orthorhombic Sc3AlTe6 (Cmc21, orthorhombic)
functional: r²SCAN with spin–orbit coupling
hole-band spin splitting: 0.00 meV
linear spin-splitting coefficient for holes: 0.19 eV Å
spin splitting Δ_CB: 0.00 meV
linear spin-splitting coefficient of the conduction band: 0.08 eV Å

monoclinic LaPd2Sn2 (C2/m, monoclinic)
functional: r2SCAN meta-GGA
E_form: -0.83 eV atom⁻¹

orthorhombic LaMg6Sn6 (Immm, orthorhombic)
functional: r2SCAN meta-GGA
La 5d orbital occupancy per atom: 2.4
occupied La 5d band center relative to the Fermi level: -2.53 eV
La 4f orbital occupancy per atom: 0.2
occupied La 4f band center relative to the Fermi level: -1.13 eV
Sn 5s orbital occupancy per atom: 1.7
occupied Sn 5s band center relative to the Fermi level: -7.37 eV

triclinic K2HgIn2I6 (P-1, triclinic)
functional: r²SCAN+rVV10
K 3p orbital occupancy per atom: 6.0
centroid of the occupied K 3p PDOS (E_VBM = 0): -13.54 eV
Hg 5d orbital occupancy per atom: 9.9
centroid of the occupied Hg 5d PDOS (E_VBM = 0): -6.40 eV
In 5s orbital occupancy per atom: 1.4
centroid of the occupied In 5s PDOS (E_VBM = 0): -4.66 eV

trigonal RbCaNpCl6 (P-31c, trigonal)
functional: r²SCAN+rVV10
calculated minimum direct band gap: 1.93 eV
calculated fundamental gap including spin–orbit effects: 1.75 eV

Cu2GeTeS2 (Imm2)
functional: r2SCAN meta-GGA
E(VB) − E(VB−1): 0.17 eV

orthorhombic Sc5Ge2Bi2 (Cmce, orthorhombic)
functional: r2SCAN meta-GGA
mean atoms-in-molecules (AIM) charge on Sc: 1.48 e
mean atoms-in-molecules (AIM) charge on Ge: -2.05 e
mean atoms-in-molecules (AIM) charge on Bi: -1.65 e

tetragonal AlRh2O6 (P42/mnm, tetragonal)
functional: HSE06 hybrid DFT
largest absolute integrated magnetization in any Rh atomic sphere: 0.66 Bohr magnetons
largest absolute integrated magnetization in any O atomic sphere: 0.25 Bohr magnetons

cubic NaSrRhH6 (F-43m, cubic)
functional: r2SCAN meta-GGA
V/N: 11.4 Å^3/atom

P4O3S6 (P21/m)
functional: r²SCAN+rVV10
V/N: 21.0 Å^3/atom

C8H18N4O5 (C2)
functional: HSE06 hybrid DFT
calculated electronic band gap: 5.20 eV

monoclinic CaFeP4O12 (C2/c, monoclinic)
functional: r²SCAN+U
hull distance: 0.0 meV atom⁻¹
theoretical density: 2.92 g/cc

orthorhombic CsUTiTe5 (Pmma, orthorhombic)
functional: r²SCAN+rVV10
second-order elastic constant C44: 12.4 GPa
second-order elastic constant C55: 23.2 GPa
second-order elastic constant C66: 9.0 GPa

orthorhombic YCo2SiC (Cmcm, orthorhombic)
functional: r2SCAN meta-GGA
optical absorption per unit volume of a small spherical particle in water between 400 and 700 nm: 13 μm²/μm³
optical absorption per unit volume of a small spherical particle in water between 700 and 1350 nm: 4.2 μm²/μm³

tetragonal Mg14ZnAl (P4/mmm, tetragonal)
functional: r2SCAN meta-GGA
3d-projected local density of states at the Fermi level per eV per zinc atom: 0.004
3p-projected local density of states at the Fermi level per eV per aluminum atom: 0.51

monoclinic RbCoRhCl6 (C2, monoclinic)
functional: r²SCAN+U+rVV10
Cl 3p orbital occupancy per atom: 5.5
centroid of the occupied Cl 3p PDOS (E_VBM = 0): -2.65 eV

cubic Mg2CuAu (Fm-3m, cubic)
functional: r2SCAN meta-GGA
E_form: -0.35 eV atom⁻¹

triclinic VAg2Au8 (P-1, triclinic)
functional: r2SCAN meta-GGA
magnetic moment: 0.00 Bohr magnetons per atom

orthorhombic Ti8VGa2 (Immm, orthorhombic)
functional: r2SCAN meta-GGA
V/N: 16.5 Å^3/atom

triclinic K2UAs2Se6 (P-1, triclinic)
functional: r²SCAN+rVV10
m*_DOS (electrons): 12 m_0
effective density of states in the conduction band at 300 K: 1e+21 cm⁻³
energy separation to the next conduction band of the same spin: 0.19 eV
hole effective mass m_p*: 15 m_0
m_dh*: 10 m_0
VB effective density of states at 300 K: 8.4e+20 cm⁻³

orthorhombic KGeON (Pca21, orthorhombic)
functional: r2SCAN meta-GGA
O 2p orbital occupancy per atom: 5.1
centroid of the occupied O 2p PDOS (E_VBM = 0): -1.53 eV
N 2p orbital occupancy per atom: 4.4
centroid of the occupied N 2p PDOS (E_VBM = 0): -2.85 eV

Rb2NaVF6 (R-3m)
functional: r²SCAN+U
bulk modulus B_0: 48 GPa

orthorhombic BaPt3GeSi (Cmcm, orthorhombic)
functional: r2SCAN meta-GGA
E_form: -0.82 eV atom⁻¹

KRaBiTeO6 (P4/nmm)
functional: r²SCAN with spin–orbit coupling
hole-band spin splitting: 0.00 meV
linear spin-splitting coefficient for holes: 0.00 eV Å
spin splitting Δ_CB: 0.00 meV
linear spin-splitting coefficient of the conduction band: 0.00 eV Å